Simulation summary

At the DFT (PBEsol) level, CGe7 (Pmm2, No. 25) shows a lowest zone-center optical phonon frequency (negative if imaginary) of 66.39 cm-1.

According to PBEsol+D3(BJ), Ga2AlNP2 (I-4m2) (+1.5% uniaxial strain along [001]) has a strain-induced change in total energy of 1.108 meV atom⁻¹ and an applied uniaxial stress (σ > 0 for tension) of 1.569 GPa.